First-principles data

[r2SCAN meta-GGA] cubic Sc2O3 (Ia-3, cubic), V_Sc-mediated Sn_Sc diffusion, path: the lowest for long-range travel, charge -2 (remark: not checked against measurements): migration energy ΔE_m = 2.84 eV